DFT results

Crystal  Space group  System  Theory  Surface energy [J/m²]
cubic ZrFe3Co8Al4  Pm-3m  (210) surface  DFT-r2SCAN  2.57